{"compound": "B2 AlCo", "experimental value": "Young's modulus = 300 GPa (B2, 250 K)", "method": "HSEsol", "shear modulus of a randomly oriented polycrystal [GPa]": 140, "E_iso [GPa]": 312, "isotropic transverse contraction ratio": 0.118, "C11 [GPa]": 291, "C12 [GPa]": 58.5, "C13 [GPa]": 58.5}
{"compound": "cubic Pt", "space_group": "Fm-3m, cubic", "method": "vdW-DF3-opt2", "net spin moment [μ_B/atom]": 0.00}